First-principles data

Ba5TeSe4 [Immm], (010) surface, ending in Ba5TeSe4 over Ba5TeSe4, from the bulk band edges by HSE → ionization energy 4.76 eV
In4Te3 [Pnnm], (100) surface, ending in In over InTe3, from the bulk band edges by r²SCAN+rVV10 → ionization energy 5.12 eV